Calculated properties

Formula  Space group  Method  Result
Zr6Sn2Si  P-62m  r²SCAN  Si 3p electron count per atom (filled states) 3.0; occupied Si 3p band centre relative to EF -2.79 eV
CaAlCmO₄  I4mm  r²SCAN  total magnetic moment 0.00 μB per formula unit
GaH2P3O10  P21/c  r²SCAN  gallium electric field gradient (Vzz) -2.29 ×10²¹ V/m²; (Vxx − Vyy)/Vzz at the Ga site 0.65; magnitude of CQ(Ga) 9.46 MHz; position of the highest-frequency peak in the gallium NQR spectrum 5.06 MHz
Cs2BiPuO6  Fm-3m  r²SCAN  me* 17.00 m_0
Sr₃Mg₂Cu₂P₄  P3̄m1  r²SCAN  band gap pressure coefficient -10.6 meV/GPa; theoretical dE_g/d ln V 0.68 eV; inverse volume compressibility 64.6 GPa
Cs₂TlInBr₆  Fm3̄m  HSE  theoretical direct band gap 3.05 eV; theoretical Eg (with SOC) 2.18 eV; theoretical direct gap Eg,dir with spin-orbit coupling included 2.97 eV
Fe₃Ni₂  R3̄m  r²SCAN  mean Bader basin volume V_Bader of Fe 11.3 Å³; mean Bader basin volume V_Bader of Ni 11.6 Å³
LaMg₁₀Pd₂  Fmmm  r²SCAN  average Bader charge of La 1.09 e; average Bader charge of Pd -3.30 e
Rb4SeS  R-3m  r²SCAN+rVV10  energy above the hull (EAH) 4 meV atom⁻¹; E_coh per atom 2.76 eV atom⁻¹; crystallographic density Dx 3.12 g/cm^3
Ca₃Sc₂Ge₃O₁₂ garnet  -  r²SCAN shifted to the HSE06 gap  direct absorption onset at α = 10 μm⁻¹ 6.95 eV; absorption coefficient at 589 nm from direct transitions 0.00 per μm; theoretical maximum power conversion efficiency of a 0.5 μm thick solar cell from direct absorption 0.0 %
Y₃AuAl₂  P4/mmm  r²SCAN  mean Bader basin volume V_Bader of Y 17.0 Å³; mean Bader basin volume V_Bader of Au 30.0 Å³; mean Bader basin volume V_Bader of Al 29.9 Å³
C22H16N2O  P1  r²SCAN+rVV10 shifted to the HSE06 gap  index of refraction at 589 nm along a principal axis tilted 28° from a 1.87; index of refraction at 589 nm for light polarized 23° from the c-axis 1.89; refractive index n at 31° from [010] (λ = 589 nm) 1.98
BaPdScS3  Cmcm  r²SCAN  CIELAB lightness L* 59; CIELAB a* -1; b* -10; chroma (C*ab) 10
LaAu3Al3  Pmmn  r²SCAN  Al 3p electron count per atom (filled states) 2.3; occupied Al 3p band centre relative to EF -3.64 eV
RbNp2F7  Cmmm  r²SCAN  formation energy -3.8 eV atom⁻¹
KUOS2  P21/m  HSE  theoretical bandgap energy 3.0 eV